HCO adsorbed on the Mo(110) surface at an ethylbenzene precoverage of 1.7 nm⁻², 1.75 nm² cell, PhEt: ethylbenzene by rev-vdW-DF2 (remark: the search may have missed a lower arrangement of the layer) -> minimum adsorbate–surface C–Mo distance 2.14 angstrom, minimum adsorbate–surface O–Mo distance 2.08 angstrom, d(C–H) in the adsorbate 1.10 angstrom, d(C–O) in the adsorbate 1.43 angstrom